Computed values

optB88-vdW run on NaScBi2O6 (R3), Te dopant on a Bi site (TeBi) (site 1 of 2), 1 in 8 (remark: doubtful: it includes the strain energy of another functional's geometry) finished: substitution energy = -0.63 eV
HSE06 run on gallium niobate (C2/m), Se dopant on an O site (SeO) (site 1 of 4), 1 in 24 finished: substitution energy = 5.08 eV
SCAN+rVV10 run on ordered PtS0.75Te1.25 (P3m1), Br dopant on a Te site (BrTe) (site 2 of 5), 1 in 20 finished: substitution energy = 0.68 eV
SG4 run on Sc5PtAu4 (P4/mmm), Mg substituting for Sc (site 2 of 3), 1 in 20 (remark: doubtful: it includes the strain energy of another functional's geometry) finished: substitution energy = 0.29 eV
r2SCAN-L run on Y2Ir3GaSi4 (P-4m2), Al dopant on a Ga site (AlGa), 1 in 4 (remark: doubtful: it includes the strain energy of another functional's geometry) finished: substitution energy = -0.61 eV
rev-vdW-DF2 run on LaIr2B2N (I4/mmm), Rh substituting for Ir, 1 in 10 (remark: doubtful: it includes the strain energy of another functional's geometry) finished: substitution energy = -0.11 eV
PBEsol run on stannite-type Cu2HgSiTe4, Mo dopant on a Cu site (MoCu), 1 in 8 (remark: doubtful) finished: substitution energy = 2.81 eV
r²SCAN run on Y2AgNi3Ge4 (C222), La dopant on an Y site (LaY), 1 in 6 finished: substitution energy = 0.00 eV
HSE06 run on Fe3C-type Pt3Si, Ge dopant on a Si site (GeSi), 1 in 8 finished: substitution energy = 0.98 eV
r2SCAN-L run on MgZn5S3Se3 (Cm), Al substituting for Zn (site 4 of 5), 1 in 15 (remark: doubtful: it includes the strain energy of another functional's geometry) finished: substitution energy = 1.22 eV
BEEF-vdW run on Cu2HgSiS4 (Pmn21), Sn substituting for Si, 1 in 4 (remark: doubtful: it includes the strain energy of another functional's geometry) finished: substitution energy = 1.02 eV
r²SCAN run on Nb4W2C5 (C2), N dopant on a C site (NC) (site 4 of 5), 1 in 15 finished: substitution energy = -0.27 eV
r²SCAN run on barium disilicide (P6/mmm), Mg dopant on a Si site (MgSi), 1 in 24 (remark: doubtful: the cells may differ in a second way, such as a distortion that only some of them made, so their differences needn't come from the stated change) finished: substitution energy = -0.30 eV
r2SCAN+rVV10 run on W2Se3Te (Pmm2), Cl substituting for Te, 1 in 4 finished: substitution energy = 0.02 eV
PBEsol run on Bi2Si3O9 (P6_3/m), Cr dopant on a Bi site (CrBi), 1 in 4 finished: substitution energy = 0.46 eV
PET-OMAD-S (machine-learned potential) run on LaBiTe (P4/nmm), I dopant on a Te site (ITe), 1 in 8 finished: substitution energy = -0.38 eV